| Formula | Space group | System | Functional | Remark | Result |
|---|---|---|---|---|---|
| TaC | Fm-3m | unsupported (110) film with a thickness of 1.11 nm, made, 7-atomic-layer film with current flowing along [001] at 300 K | PBEsol + non-self-consistent spin-orbit coupling on rescaled r2SCAN geometries | not checked against measurements | width-normalized ballistic conductance 10.2 G₀/nm; ballistic conductance per unit cross-sectional area 0.719 ×10¹⁵ S/m²; ballistic conductance per unit area normalised by its bulk value 0.758; conductivity relative to bulk at the same constant relaxation time 0.450 |
| amorphous In-Ga-Zn oxide (In:Ga:Zn = 2:1:3) | - | In atom (bonded to 5 O at 2.02 to 2.20 Å), defect-free, quenched sample 5 | r2SCAN | such values missed their lab check, which had only other elements; a learned potential made the glass | C_Q (e²qQ/h) of ¹¹⁵In -123 MHz; quadrupole asymmetry parameter η 0.09 |
| amorphous mixed oxide of indium, gallium and zinc in the atomic proportions 4:1:1 | - | In atom (bonded to 5 O; to 4 O without the defect; 3.97 Å from the defect) at an O vacancy with one H 2.5 Å away (charge -1; as H on metal; the missing O was bonded to 4 In; the metals nearest to the vacant site are In at 1.9 Å, In at 2.0 Å, In at 2.0 Å, In at 2.4 Å and In at 3.7 Å) | LAK on r2SCAN geometries | such values missed their lab check, which had only other elements; a learned potential made the glass; the structure isn't a minimum in HSE06; it may ionize in a larger cell; metals trap two of the electrons, and in HSE06 such forms are almost never as stable as charge +1; includes a lasting rearrangement of the glass | C_Q (e²qQ/h) of ¹¹⁵In 233 MHz |
| pristine Rh(111) | - | ordered monolayer of the thiol C12H10S (R-SH → RS* + ½ H2, R = biphenyl-4-yl) | optB88-vdW on rev-vdW-DF2 geometries | this kind of calculation missed its lab check | surface coverage that minimizes the energy per molecule (out of 3.22, 4.02 and 4.6) 3.22 molecules/nm² |
| protolysis reaction Ga(C2H5)3(g) + CH3C(O)OH(g) → Ga(CH3C(O)O)(C2H5)2(g) + C2H6(g) | - | - | ωB97M-V//ωB97X-D3(BJ) | this method missed its lab check on activation energies | enthalpy barrier at 298 K with respect to the free reactants on the singlet potential energy surface -38.2 kJ mol⁻¹ |
| bare AlN(10-10) | - | C atom (bonded to H and 2 C, and to Al of the surface; one of 2 alike) of adsorbed HfCp(NMe2)3 (with a ligand detached from its metal), coverage 0.59 per nm² | HSE06 ΔSCF on r2SCAN+rVV10 geometries | not checked against measurements; partly dissociated, with a bond stretched by over 18%; at best metastable, as a reacted form is lower | C 1s BE shift from gas-phase CpHf(NMe2)3 (reference atom: C bonded to H, 2 C and Hf) -0.58 eV |
| Cl-modified hydroxylated m-HfO2(-111) (2.3 terminal + 2.3 bridging OH/nm², 0.8 OH/nm² replaced by Cl) | - | recoil ejection of Hf from the surface, outward normal kick, Hf site with 6 Hf-O and 1 Hf-Cl bonds to the surface, 1.91 Å down from the uppermost atom, 1.31 nm² surface cell at 0 K | r2SCAN molecular dynamics | not checked against measurements; may be off, as the trajectory didn't conserve energy well; it passes close to another atom | threshold recoil energy at which the Hf leaves as HfClO(OH) 23.1 eV |
| adsorbate-free α-Al2O3(0001) | - | ordered monolayer of the carboxylic acid C13H26O2 (R-COOH → RCOO* + H*, R = dodecyl, H* on a surface anion), coverage 2.56 molecules nm⁻², 1 per surface cell | r2SCAN+rVV10 on rev-vdW-DF2 geometries | this kind of calculation missed its lab check; such changes were mostly too negative | surface-dipole contribution to the work function change on coating (vacuum-level step, no band bending) -0.94 eV |
| amorphous SiO2 terminated with free OH groups at 1.4 per nm² | - | etch step (*O)3Si(OH) + H2O(g) → (*O)2Si(OH)2 + *OH (H2O breaking the Si-O back bond), at the Si atom initially coordinated to four O atoms at 1.62, 1.63, 1.65 and 1.66 Å, breaking the 1.66 Å bond, 1.45 nm² supercell | r2SCAN+rVV10 | this method missed its lab check on barriers; one patch of a glass that a learned potential made; one site of one small amorphous model; the surface is metastable, as it has a lower form | barrier height ΔE‡ above the adsorbed pre-reaction complex 0.57 eV; energy of the transition state with respect to the infinitely separated reactants -0.21 eV; backward barrier 1.57 eV |
| GaInSSe2 in a single α-In2Se3-type layer with bottom-up stacking Se, Ga, S, In, Se | - | polar AbBaC stacking held at the lattice of the polar form, whose tetrahedral metal is at the bottom | PBEsol | not checked against measurements | relative energy (polar phase set to zero) 11.51 meV per 5-atom cell |
| TiN(100), initially bare, with N swapped for 3 F at 2.8 nm⁻² | - | recoil ejection of F from the surface, PKA: F with 4 F–Ti bonds to the surface, depth from topmost atom: 2.13 Å, E_PKA = 7.93 eV, direction: outward normal, cell: 0.71 nm², temperature: 0 K, one trajectory | r2SCAN molecular dynamics | the fragment may still share charge with the slab where its flight was stopped | change in potential energy ΔU at t = 54.36 fs 5.09 eV; change in potential energy ΔU at t = 65.52 fs 5.34 eV |
| the second transition state in the aqueous cleavage of the Si-C bond of Si(OSiH3)2(OH)-CH3 (a cluster model of a low-k organosilicate) by water (helped by ethylenediamine) | - | 3 further explicit waters, etchant at 1 mol/L, associative path; at this point: Si-C breaks and H transfer | B3LYP-D4/C-PCM | - | Si–C distance to the leaving group 2.559 Å; imaginary-mode frequency νi (magnitude) 906 cm-1 |
| the gas-phase protolysis SnCl4 + CH3CH(CH3)OH → Sn(CH3CH(CH3)O)Cl3 + HCl | - | - | PBE0-D3(BJ)//ωB97X-D3(BJ) | the same calculation in ωB97M-V missed its lab check on activation energies; the saddle lies below the separated products | enthalpy barrier at 298 K with respect to the free reactants on the singlet potential energy surface 33.5 kJ mol⁻¹ |
| a shorted capacitor of polar (Pca21) Hf0.5Zr0.5O2 (001) between O-ended IrO2(100) electrodes | - | 8 cation planes thick, ordered alloy, rutile IrO2 strained to fit the film, abrupt single-domain model, polarization counted from cubic fluorite, with 1 O removed for each outermost cation at its top interface, polarized toward the top interface, at the interface that the polarization points away from | r2SCAN+rVV10 | not checked against measurements; some inner layers became tetragonal or distorted; an electrode reconstructed; the film reconstructed here | areal density of Hf(film)–O(electrode) contacts 6.3 per nm²; d_min(Hf_film–O_electrode) 2.13 Å; average Hf(film)–O(electrode) bond length 2.36 Å; areal density of Zr(film)–Ir(electrode) contacts 7.6 per nm²; d_min(Zr_film–Ir_electrode) 2.88 Å; average Zr(film)–Ir(electrode) bond length 3.37 Å |
| reaction Ru(C6H6)(chd)* + O* → Ru(chd)* + cyclo[CH(O)CHCHCHCHCH]* on Ru(0001) precovered with 5.0 O per nm² | - | 1.59 nm² cell, chd: 1,3-cyclohexadiene | harmonic transition-state theory on optB88-vdW//rev-vdW-DF2 | the same calculation in rev-vdW-DF2 missed its lab check on clean surfaces' barriers; only an estimate, as no saddle converged; may be too fast, as any rise to the separated fragments isn't counted | log10 of the forward rate coefficient in s⁻¹ per surface site at 200 °C, for unit coverages of the reactants 0.7; log10 of the forward rate coefficient in s⁻¹ per surface site at 300 °C, for unit coverages of the reactants 2.7; log10 of the forward rate coefficient in s⁻¹ per surface site at 400 °C, for unit coverages of the reactants 4.1 |
| amorphous Nb2O5 network | - | reaction Nb-O + CH3OH → Nb-OCH3 + H-O of one molecule with one Nb-O bond, single typical site: bond length 1.83 Å, Nb under attack with 5 O neighbors, departing O with 2 Nb neighbors and a bond angle of 136° | r2SCAN on r2SCAN+rVV10 geometries | the same calculation in r2SCAN+rVV10 missed its lab check on reaction energies; a learned potential made the glass; other bonds change too; the search is unsure in glasses with a metal; the attacked bond doesn't fully break; includes a lasting rearrangement of the glass; the search may have missed a lower form | reaction energy relative to the gas-phase molecule and the pristine glass (negative = exothermic) 0.32 eV |
| extra O atom at an interstitial site near the amorphous Al2O3/amorphous InGaZnO4 interface | - | distance to interface 2 = 5.0 Å, in a-Al2O3, CN(O) = 1 at q = +2, CN(Al) = 3 at q = -2 | HSE06 | one site in one model; its depth differs with its charge | total spin magnetisation in charge state -1 1 Bohr magnetons; closest-neighbor bond length of the O atom, to Al, charge state -1 1.751 Å; IAO charge of the O atom, charge state -1 -0.92 e; maximum on-site spin moment from Hirshfeld partitioning, on O, charge state -1 0.56 Bohr magnetons |
| C vacancy decorated with H near the interface of a SiO2 overlayer on the polar faces of 4H-SiC | - | 3.8 Å deep in 4H-SiC, interface 1, Si-face (0001) 4H-SiC/SiO2 | HSE06 | one site in one model; a metastable level; this method missed its lab check | thermodynamic transition level ε(+3/+2) relative to the 4H-SiC valence band maximum 0.65 eV; thermodynamic transition level ε(+2/+1) relative to the 4H-SiC valence band maximum 0.56 eV |
| N on Si's site with added H near the interface of Si4O5N2 on Si(001) | - | 3.9 Å into the Si from interface 1 | HSE06 | one site in one model; not checked against measurements | binding energy with respect to atomic H (positive = exothermic binding), q = 0 → 0 3.19 eV; hydrogen binding energy referenced to the free atom for a Fermi level at the silicon valence band edge (positive when bound) 3.00 eV; hydrogen binding energy referenced to the free atom for a Fermi level in the middle of the silicon band gap (positive when bound) 3.19 eV; binding energy referenced to a single H atom in vacuum (n-type limit with EF at the Si CBM, positive for exothermic binding) 2.98 eV |
| H_i in a-In-Sn-Zn-O (In:Sn:Zn = 3:1:2) | - | 145-atom model no. 3 | r2SCAN + transition-state theory | a learned potential made the glass; the activation energy is too high, to judge by measurements on In-Ga-Zn oxides | log10 D (cm²/s) at 100 °C, q = +1 -16.3; log10 D (cm²/s) at 200 °C, q = +1 -13.2; log10 D (cm²/s) at 300 °C, q = +1 -11.1; log10 D (cm²/s) at 400 °C, q = +1 -9.7 |
| hydroxyl-covered wurtzite-type ZnO(0001) bearing 5.6 bridge-bonded OH groups per square nanometer | - | surface Zn atom (bonded to 4 O; 1.2 Å below the adsorbate-free surface's top heavy atom; one of 2 alike) beside the adsorbed product of the step O-H* + In(acac)3 → O-In(acac)2* + Hacac, θ = 0.92 nm⁻² | r2SCAN on r2SCAN+rVV10 geometries | the slab has an unscreened polarization field; the product may have lower forms | net Bader charge of the zinc atom in the ground state 1.29 e; Bader charge of Zn with the core hole (hole charge included) 1.85 e; peak-to-peak variation of the initial-state zinc 2p3/2 shift among like atoms 0.27 eV |
| ordered Hf0.5Zr0.5O2 | Pc | Ti(Hf)–Al(Hf) center, polar orthorhombic phase, Hf and Zr in alternate (001) planes, charge -2, spin 1/2, about C1 symmetry, nucleus: Al with 6 O at 1.89 to 2.10 Å, part of the defect, 3.61 Å from the atom with the most spin | HSE06 | the isotropic part lacks core polarization | aluminum-27 A-tensor principal value closest to zero -0.03 MHz; intermediate-magnitude principal component of A(²⁷Al) -0.09 MHz; principal ²⁷Al hyperfine coupling of largest magnitude 1.30 MHz |
| gas-phase oxidative addition Ir(hfac)(CO)2 + Si2H6 -> Ir(SiH3)2(hfac)(CO)2 (hfac = hexafluoroacetylacetonate) | - | hfac: hexafluoroacetylacetonate | PW6B95-D3(BJ)//ωB97X-D3(BJ) | the same calculation in ωB97M-V missed its lab check on activation energies | enthalpy barrier at 298 K with respect to the free reactants on the singlet potential energy surface 71.7 kJ mol⁻¹ |
| RhAl | Pm-3m | Ca on Al's site | PBEsol on r2SCAN geometries | not checked against measurements | solution energy of Ca relative to bulk Ca and bulk Al 2.01 eV |
| amorphous Ga-Zn oxide (Ga:Zn = 1:2) | - | Zn atom (bonded to 4 O; 3.54 Å from the defect) at interstitial H (charge -1; as a hydroxyl; nearest metals Zn at 2.3 Å, Zn at 2.4 Å, Zn at 2.6 Å, Zn at 2.7 Å and Ga at 3.0 Å) | r2SCAN | such values missed their lab check; a learned potential made the glass; metals trap two of the electrons, and in HSE06 such forms are almost never as stable as charge +1; includes a lasting rearrangement of the glass | ⁶⁷Zn quadrupole coupling constant (C_Q) 23.2 MHz; quadrupole asymmetry parameter η 0.67 |
| Si | Fd-3m | Ag interstitial at the 90° Shockley partial dislocation, Burgers vector 1/6⟨112⟩, line along ⟨110⟩, glide plane (111), core structure: glide set, with the single-period reconstruction, one defect per 15.4 Å of line | HSE06 on r2SCAN geometries | not checked against measurements | thermodynamically stable defect charge state at the core, midgap Fermi level 1 e; ground-state charge of the defect in bulk material away from the dislocation, EF at the middle of the band gap 1 e; core-site defect level (+1/0) above bulk Ev 0.82 eV |
| Si(CH3)3(N(C(CH3)(NCH3))(CH3))* -> Si(CH3)2(N(C(CH3)(NCH3))(CH3))* + CH3* on Co(0001) | - | - | rev-vdW-DF2 | not checked against measurements | ΔE_rxn (species adsorbed separately) -0.78 eV |
| Si0.5Ge0.5(100) with Si–OH and Ge–H on every dimer, alternating sides along the dimer row | - | C atom (in C2H6In; bonded to 3 H and In; one of 2 alike) of the adsorbed product of the step O-H* + InMe3 → O-InMe2* + CH4, θ = 0.82 nm⁻² | PBEsol ΔSCF on r2SCAN+rVV10 geometries | not checked against measurements; one random arrangement of the alloy; the product may have lower forms | C 1s XPS chemical shift vs. gas-phase In(CH3)3 (C bonded to 3 H and In) -0.87 eV |
| near-interfacial V_O defect with one N atom added, a-SiO2 on a-InGaZnO4, model #2 | - | 0.5 Å from interface 2 on the amorphous SiO2 side | TASK | one site in one model; includes a wider rearrangement of the stack; the same calculation in HSE06 missed its lab check | (+3/+2) charge transition level above the VBM of amorphous InGaZnO4 0.32 eV; (+2/0) charge transition level above the VBM of amorphous InGaZnO4 0.80 eV |
| bixbyite In2O3 | Ia-3 | Co(In) center, 6-fold O-coordinated In site, mean distance 2.18 Å, total magnetic moment 1 μB for q = +1 and 2 μB for q = 0, metastable configuration for q = 0 | DD-r2SCAN | a lower electronic state was found; such values missed their lab check | 0 K emission peak width (FWHM) for capture of a CBM electron by the +1 charge state 0.51 eV |
| the reaction Hf(NH3)F3* → Hf(NH2)(HF)F2* on Hf/N-terminated HfN(100) | - | - | optB88-vdW//rev-vdW-DF2 | the same calculation in rev-vdW-DF2 missed its lab check | ETS − EIS, with the adsorbed reactant as initial state 1.73 eV |
| In-Ga-O in the amorphous phase (In:Ga at. ratio 1:1) | - | Ga atom (bonded to 4 O; to 5 O without the defect; 2.17 Å from the defect) at an O vacancy (charge +2; the missing O was bonded to 3 Ga; nearest metals Ga at 2.2 Å, Ga at 2.2 Å, Ga at 2.8 Å, Ga at 2.9 Å and Ga at 3.5 Å) | r2SCAN | such values missed their lab check; a learned potential made the glass | ⁷¹Ga C_Q -10.6 MHz; quadrupole asymmetry parameter η 0.45 |